Simulation summary

Na4TiS4 (space group I-42m, tetragonal) by DD-r2SCANH => computed electronic band gap 4.98 eV
KCaF3 (space group Cmcm, orthorhombic), temperature: 300 by Boltzmann equation in r2SCAN => average lattice thermal conductivity at room temperature (r2SCAN) 2.63 W/(m K)
ZrBeSi (space group P-6m2) by r2SCAN+rVV10 => theoretical density 4.91 g/cm3, signed distance to the hull of all other phases (positive above) -103 meV/atom, cohesive energy of the solid 5.69 eV per atom, D(EF) 0.10 per eV per atom; vs expt.: ZrBeSi (filled NiAs type, P63/mmc): density 4.95 g/cm³ (X-ray diffraction)
Sn2TeI2 (space group R-3m) by HSE06 hybrid DFT => computed electronic band gap 1.24 eV
KNaPdTe2 (space group Cmc21, orthorhombic) by HSE06 hybrid DFT => computed direct band gap 1.82 eV
LiReO4 (space group Fd-3m, cubic) by r2SCAN meta-GGA => enthalpy of formation -1.95 eV per atom; vs expt.: LiReO4 (phase not stated): formation enthalpy -253.4 kcal/mol (298 K)
Sm3BiO7 (space group Amm2) by r2SCAN meta-GGA => enthalpy of formation -2.90 eV per atom
Bi5O4S2Cl3 (space group I4mm, tetragonal) by r2SCAN+rVV10 => smallest splitting between the lowest and next conduction bands near the conduction band minimum 0.34 eV, minimum splitting between the top two valence bands near the VBM 0.64 eV
LaTh2 (space group Immm, orthorhombic) by isotropic Eliashberg theory in PBEsol => superconducting Tc within the isotropic approximation to Eliashberg theory 4.7 K
tetragonal YNbO4 (space group I41/a, tetragonal) by r2SCAN meta-GGA => highest Γ-point phonon frequency without LO–TO splitting 801 cm-1, phonon frequency ω of the strongest Raman-active mode with 120 < ω < 400 cm⁻¹ 316 cm-1, dS/dΩ of the strongest Raman line within 120–400 cm⁻¹ 235.1 10⁻⁹ per cm and steradian, total Raman dS/dΩ (non-LO modes, 120–400 cm⁻¹) 592.0 10⁻⁹ per cm and steradian, Raman area ratio A_peak/A_total (strongest peak within 120–400 cm⁻¹ over full spectrum) 18 %; vs expt.: YNbO4 (M fergusonite (monoclinic), C2/c): highest zone-centre phonon 815 cm⁻¹ (powder, Raman-active modes only, Raman spectroscopy)
ZrNi2Pt (space group I4/mmm, tetragonal) by r2SCAN meta-GGA => theoretical density 11.89 g/cm3, signed distance to the hull of all other phases (positive above) 81 meV/atom, cohesive energy of the solid 5.80 eV per atom, D(EF) 0.45 per eV per atom
Hg2(OH)F3·H2O (space group Pm) by r2SCAN+D4 => theoretical density 6.72 g/cm3, signed distance to the hull of all other phases (positive above) 76 meV/atom
La2CuFeO6 (space group I4/m, tetragonal) by r2SCAN+U => cell volume per atom 11.8 Å^3/atom
PbBiSe2 (space group R-3m, rhombohedral) by r2SCAN meta-GGA => theoretical density 8.30 g/cm3, cohesive energy of the solid 2.91 eV per atom, D(EF) 0.462 per eV per atom; vs expt.: PbBiSe2 (tetragonal): density 8.9 g/cm³ (calculated from X-ray cell)
Pt4In4Al (space group R-3m, rhombohedral) by r2SCAN meta-GGA => net spin moment 0.00 μ_B/atom
V2Ga4Ge (space group P4/mbm, tetragonal) by r2SCAN+rVV10 => enthalpy of formation -0.25 eV per atom